Computed values

Task: estimate the DFT-PBEsol result for V<sub>2</sub>W in #227.
Answer: Poisson's ratio from the Hill-averaged bulk and shear moduli 0.325, longitudinal sound velocity v<sub>l</sub> (polycrystalline) 5.810 km s⁻¹, isotropic aggregate V<sub>S</sub> 2.959 km s⁻¹ and Debye temperature from elastic wave velocities 411.3 K

Q: What does AM05 give for Ga<sub>2</sub>MgSe<sub>4</sub> in #227?
A: The Poisson's ratio from the Hill-averaged bulk and shear moduli is 0.347.

Q: What does DFT-r2SCAN give for Sc<sub>3</sub>MgN in #221?
A: The Poisson's ratio from the Hill-averaged bulk and shear moduli is 0.235, the longitudinal sound velocity v<sub>l</sub> (polycrystalline) is 7.594 km s⁻¹, the isotropic aggregate V<sub>S</sub> is 4.469 km s⁻¹ and the Debye temperature from elastic wave velocities is 557.9 K.

Q: What does DFT-PBEsol give for Y2ZnAl in Amm2?
A: The Poisson's ratio from the Hill-averaged bulk and shear moduli is 0.256, the longitudinal sound velocity v<sub>l</sub> (polycrystalline) is 4.793 km s⁻¹, the isotropic aggregate V<sub>S</sub> is 2.744 km s⁻¹ and the Debye temperature from elastic wave velocities is 318.3 K.

Task: estimate the DFT-PBEsol result for AlLiRb<sub>2</sub>Cl<sub>6</sub> in #225.
Answer: Poisson's ratio from the Hill-averaged bulk and shear moduli 0.261, longitudinal sound velocity v<sub>l</sub> (polycrystalline) 3.985 km s⁻¹, isotropic aggregate V<sub>S</sub> 2.265 km s⁻¹ and Debye temperature from elastic wave velocities 262.0 K

Q: What does DFT-r2SCAN give for Gd6Ga2CO in Fm-3m?
A: The Poisson's ratio from the Hill-averaged bulk and shear moduli is 0.220, the longitudinal sound velocity v<sub>l</sub> (polycrystalline) is 4.368 km s⁻¹, the isotropic aggregate V<sub>S</sub> is 2.616 km s⁻¹ and the Debye temperature from elastic wave velocities is 304.9 K.

Task: estimate the DFT-PBEsol result for ZnBa<sub>2</sub>SbO<sub>6</sub> in #225.
Answer: Poisson's ratio from the Hill-averaged bulk and shear moduli 0.343, longitudinal sound velocity v<sub>l</sub> (polycrystalline) 4.935 km s⁻¹, isotropic aggregate V<sub>S</sub> 2.413 km s⁻¹ and Debye temperature from elastic wave velocities 338.6 K

Q: What does DFT-PBEsol give for NaRa2O6Cl in Fm-3m?
A: The Poisson's ratio from the Hill-averaged bulk and shear moduli is 0.284, the longitudinal sound velocity v<sub>l</sub> (polycrystalline) is 4.503 km s⁻¹, the isotropic aggregate V<sub>S</sub> is 2.472 km s⁻¹ and the Debye temperature from elastic wave velocities is 343.5 K.